Calculated properties

* AsTaO4 (space group Cmmm), on the lattice of SbTaO4: PBEsol calculated minimum direct band gap 1.579 eV
* NiCoSi$_{4}$ (space group C2/m): PBEsol (remark: doubtful: the average over energy may be far from the value at the Fermi level itself, and can even change the other way) electronic density of states near the Fermi level (within about 0.4 eV) 0.176 states/eV per atom
* GeSi3 (space group R3): PET-OMAD-S (machine-learned potential) volume per atom 20.6 Å3/atom
* ReTlS$_{4}$ (space group I4$_{1}$/amd): PBE0@PBE calculated minimum direct band gap 2.528 eV